Calculated properties

Calculations on the reaction MoH2(EtCp)2* → MoH(EtCp)2* + H* on Mo(110) precovered with 9.1 H per nm² (supercell area of 1.75 nm²) with harmonic transition-state theory on r2SCAN+rVV10//rev-vdW-DF2 (remark: the same calculation in rev-vdW-DF2 missed its lab check on clean surfaces' barriers; an adsorbate's ring lies on the surface, and has nearly left its metal; may be too fast, as any rise to the separated fragments isn't counted) yield a log10 of the forward rate constant in s⁻¹ at 200 °C of 10.5, a log10 of the forward rate constant in s⁻¹ at 300 °C of 10.9 and a log10 of the forward rate constant in s⁻¹ at 400 °C of 11.2.

Calculations on the reaction Hf(CpH)Cl2* → HfCl2* + CpH* on Hf/N-terminated HfN(100) with harmonic transition-state theory on rev-vdW-DF2 (remark: this method missed its lab check on barriers; only an estimate, as no saddle converged) yield a log10 of the forward rate constant in s⁻¹ at 200 °C of 1.9, a log10 of the forward rate constant in s⁻¹ at 300 °C of 3.8, a log10 of the forward rate constant in s⁻¹ at 400 °C of 5.1 and a log10 of the backward rate constant in site⁻¹ s⁻¹ at 300 °C and unit coverages of 8.7.

With harmonic transition-state theory on RPBE//rev-vdW-DF2, we obtain for the elementary step CHCHCH* + * → CHCHC* + H* on NiAl(100) with Al termination a log10 of the forward rate constant in s⁻¹ at 200 °C of -7.4, a log10 of the forward rate constant in s⁻¹ at 300 °C of -3.8, a log10 of the forward rate constant in s⁻¹ at 400 °C of -1.3 and a log10 of the backward rate constant in site⁻¹ s⁻¹ at 300 °C and unit coverages of 4.8.

Calculations on SiH2Cl2* dissociation to SiHCl2* + H* on the Ru/Si termination of CsCl-type RuSi(110), Cl-precovered at 7.2 nm⁻² (supercell area of 0.97 nm²) with harmonic transition-state theory on RPBE//rev-vdW-DF2 (remark: the layer rearranges into a higher form than its reference, and a lower one may exist; the surface itself rearranges; the reactant is unbound in this method, so this means little) yield a log10 of the forward rate constant in s⁻¹ at 200 °C of 11.3, a log10 of the forward rate constant in s⁻¹ at 300 °C of 11.7 and a log10 of the forward rate constant in s⁻¹ at 400 °C of 11.9.